Calculated properties

Task: estimate the r²SCAN result for SnPb2MgSe2S2 in P2/m (remark: doubtful: the cell and its end members may not have kept one structure).
Answer: excess enthalpy over a mechanical mixture of P2/m MgPb2SnS4 and P2/m MgPb2SnSe4 18.00 meV atom⁻¹